{"compound": "InPdIrSc", "space_group": "F-43m", "method": "r²SCAN", "states at Fermi level with spin-orbit coupling [per eV per atom]": 0.49}
{"compound": "Ru₄HoB₄", "space_group": "I4₁/acd", "method": "r²SCAN", "mean Bader basin volume (Ho) [Å³]": 13.8, "mean Bader basin volume (Ru) [Å³]": 14.6, "mean Bader basin volume (B) [Å³]": 7.8}